Computed values

compound, symmetry, theory, remark, energy of mixing from ScS and ScN in the Fm-3m structure [meV/atom]
Sc4SN3, Pm-3m, DFT-LDA, doubtful: it includes the strain energy of another functional's geometry, 241.4